DFT results

1. In at the Cu Σ3 (112)[1-10] symmetric tilt GB (fcc), Cu substitutional site, 3.2 Å off the boundary plane, 1 solute/0.63 nm²: r²SCAN (remark: this method missed its lab check) energy change on moving the solute from a substitutional site in bulk Cu to the segregation site -0.29 eV